Simulation summary

Within r2SCAN meta-GGA, regular O atom near the a-HfO<sub>2</sub>/a-In<sub>3</sub>GaZn<sub>2</sub>O<sub>8</sub> interface (0.7 Å into the amorphous In3GaZn2O8 from interface 2, total charge +1, reaction: O-H → H on another O, sought towards the channel's middle) (remark: one path at one site in one model; the end is hardly a minimum; not checked against measurements) is found to have a reverse activation energy of 0.02 eV and a ΔE = E<sub>final</sub> − E<sub>initial</sub> of 0.22 eV. regular O atom near the a-HfO<sub>2</sub>/a-In<sub>2</sub>O<sub>3</sub> interface (1.0 Å into the amorphous HfO2 from interface 1, total charge +1, reaction: O-H → H on another O, sought towards the channel's middle) was studied in HSE06 hybrid DFT (remark: one path at one site in one model; not checked against measurements), where its reverse activation energy equals 0.59 eV. A Si dangling bond (backed by two Si and one Ge, a centre of the Pb family) near the interface of SiO2 on Si0.75Ge0.25(001) strained to Si (0.9 Å into the Si0.75Ge0.25 from interface 1, total charge 0, reaction: Si-H → bare Si + H in a nearby bond) was studied in HSE06 hybrid DFT (remark: one path at one site in one model; more than one step, with one saddle converged; the products have a lower arrangement; this method missed its lab check), where its reverse activation energy equals 0.56 eV. The reaction CBr4(g) → CBr3* + Br* (dissociative adsorption; CBr3 goes to the As atom and Br to the Ga atom) at two bonded surface atoms (bare Ga and bare As) on clean GaAs (111)A substrate with the (2×2) surface structure (cell cross-section 1.66 nm² parallel to the surface) was studied in RPBE//r2SCAN+rVV10 (remark: r2SCAN+rVV10 missed its lab check on barriers; other bonds change too), where its reverse activation energy equals 0.92 eV.